Compound  Space group  Case  Method  Result
lead(IV) oxide (PbO<sub>2</sub>)  Pbcn  -  r2SCAN, with faces that a learned potential relaxed and DFT didn't  formation energy of a 5 nm nanoparticle from MLIP-relaxed slabs (no DFT relaxation) -0.838 eV per atom
Cu4Mg4NiO9  C2/m  (80-1) surface  DFT (r2SCAN)  ionisation energy 4.87 eV